{"compound": "Ag2ZnSiS4", "space_group": "Pc", "method": "PET-MAD-S 1.6 (machine-learned potential)", "cell volume per atom [Å^3/atom]": 20.9}
{"compound": "Au2NiSn", "space_group": "P4/nmm", "method": "BEEF-vdW", "lowest optical phonon frequency at Γ (imaginary shown as negative) [cm⁻¹]": 25.53}
{"compound": "TiCuPt3Al", "space_group": "Amm2", "method": "r²SCAN", "mass per unit volume [g cm⁻³]": 13.66, "mean distance to the closest neighbouring atom [Å]": 2.590, "unit-cell edge length a [Å]": 4.433, "b-axis lattice constant [Å]": 4.508, "cell parameter along the c axis [Å]": 8.807, "average nearest-neighbor distance at the 14-coordinate Pt site [Å]": 2.864}
{"compound": "La2AlTe", "space_group": "R-3m", "method": "r²SCAN", "C13 [GPa]": 41.47, "C33 [GPa]": 82.73, "C44 [GPa]": 42.46, "Poisson's ratio (Voigt–Reuss–Hill average)": 0.299, "polycrystalline longitudinal sound velocity [km/s]": 3.855, "transverse acoustic velocity v_T in polycrystalline form [km/s]": 2.063}
{"compound": "MnPt6In", "space_group": "P4/mmm", "system": "under +1.8% shear between [110] and [001]", "method": "r²SCAN", "density of electronic states g(E) within roughly 0.2 eV on either side of the Fermi level [states/eV per atom]": 0.755, "electron spin polarization in an energy window around E_F [%]": 14.28, "maximum spin magnetic moment on a single atom [Bohr magnetons]": 4.046, "strain energy [meV/atom]": 1.381, "shear stress [GPa]": 1.576}
{"compound": "Ca2Ir4ZnSn3", "space_group": "P-4m2", "method": "GGA-PBEsol", "density of electronic states g(E) within roughly 0.2 eV on either side of the Fermi level [states/eV per atom]": 0.433, "G_Hill [GPa]": 25.83, "VRH Young's modulus [GPa]": 72.32, "C11 [GPa]": 140.4, "C12 [GPa]": 92.02, "C13 [GPa]": 122.4}
{"compound": "Ca2SnGeO6", "space_group": "I4/m", "system": "on the lattice of Ca2TiGeO6", "method": "GW (G0W0@PBEsol)", "calculated VBM–CBM gap [eV]": 4.89}
{"compound": "Hf5Ga4", "space_group": "P63/mcm", "system": "fixed Hf5Al4 cell", "method": "r²SCAN", "incompressibility [GPa]": 114}
{"compound": "HfPdRuGa", "space_group": "F-43m", "system": "fixed HfPdNiGa cell", "method": "SCAN", "density of electronic states g(E) within roughly 0.2 eV on either side of the Fermi level [states/eV per atom]": 0.613, "avg. Fermi velocity v_F [10⁵ m/s]": 4.307}
{"compound": "Ba2CoPtN", "space_group": "P4/mmm", "method": "r²SCAN", "remark": "not the ground state; doubtful", "cell volume per atom [Å^3/atom]": 22.6}
{"compound": "ScTa3", "space_group": "Fm-3m", "method": "GGA-PBEsol", "incompressibility [GPa]": 157}
{"compound": "BeCd4Se5", "space_group": "I-4", "method": "TASK", "electron effective mass [mₑ]": 0.17}